Computed values

## B2AsP (space group Pmc21, No. 26)
PBEsol+D3(BJ) results
ΔE_mix vs. P63mc BP and P63mc BAs: 7.089 meV atom⁻¹